Calculated properties

rev-vdW-DF2 gives silicon at the nitrogen position (Si_N) in Hf2N2Se (P63/mmc) (1 out of 16) (remark: doubtful: the moment doesn't fit the electron count, so bands are partly filled on this k-mesh) a net spin moment of the cell of 0.667 μB and a largest spin moment on one atom of 0.097 μB.